SrCdPF (P4/nmm) | r²SCAN+rVV10 | rigidity modulus: 33 GPa | E-modulus: 84 GPa
RbMgSiTe3 (C2/m) | HSE06 | calculated smallest direct band-gap energy E_g,dir: 2.68 eV | calculated band gap in the presence of spin-orbit coupling: 2.57 eV
TiMo2In2C2 (P3m1) | r2SCAN | formation energy: -0.23 eV per atom
Mg4PoSe3 (P-6m2), elements: metals | r2SCAN | minimum anti-site pair energy: 6.92 eV
Hf3SnO8 (Cmmm), oxygen vacancy | the study of a defect (r²SCAN, against HSE06's band edges) | defect formation energy E_f (E_F at midgap, most favorable chemical potentials): 1.66 eV
SrCaBe2O4 (Pc) | r²SCAN+rVV10 | decomposition energy (negative if stable): 44 meV/atom
CsRh4ZnAs3 (P4/mmm) | r²SCAN+rVV10 | mean atomic volume: 19.1 Å³ per atom
ScTa2C3 (C2/m), (1 3 1) slab | the study of adsorption in BEEF-vdW (on RPBE's structures) | standard deviation of the hydrogen adsorption energy over the BEEF-vdW ensemble: 0.09 eV
Hf3Ti2Si3 (P63/mcm) | r2SCAN | mean atomic volume: 16.9 Å³ per atom
Mn2GaCrS4 (P21/m) | r2SCAN | formation energy: -0.87 eV per atom
CsAlW2O8 (R-3m) | r2SCAN | formation energy: -2.53 eV per atom
ordered In0.75Ga0.25N (Pmn21) | r2SCAN | calculated smallest direct band-gap energy E_g,dir: 0.44 eV
Ba23ZnSb8(BO3)8 (P3m1) | HSEsol | magnetic moment: 0.00 μB per atom
ordered In0.25Ga0.75Sb (Pmn21) | r²SCAN+rVV10 | bulk modulus B_0: 53 GPa
orthorhombic perovskite ScAlO3, (1 1 2) slab, against: SiC | r2SCAN | semi-local DFT ionization potential (IP): 7.62 eV | electron affinity at the semilocal level: 2.43 eV
TiWO5 (C2/m) | r2SCAN (remark: with most of the surface rearranged) | weighted surface energy γ̄ (Wulff shape): 0.43 J/m2 | Wulff area ratio A_{hkl}/A_total for the dominant form: 56 % | flatness of the minimum-surface-energy crystal shape: 1.05 | elongation of the equilibrium crystal habit: 1.84 | equilibrium crystal shape (ECS) sphericity Ψ: 0.83 | E_f of a 5 nm nanoparticle: -2.633 eV per atom